Simulation summary

## rhombohedral In<sub>6</sub>WO<sub>12</sub> (space group R-3), +1.5% (11-20) biaxial strain
CAM-B3LYP results
calculated lowest direct band-gap energy E<sub>dir</sub>: 6.701 eV

## TlMnF3 (space group Pm-3m), +1% uniaxial strain along [001]
hybrid DFT (HSE06) results
largest on-site spin moment: 4.620 μB
measured: unstrained TlMnF3 (cubic perovskite, Pm-3m): ordered moment = 4.9 μB (for Mn, 4.2 K, neutron diffraction)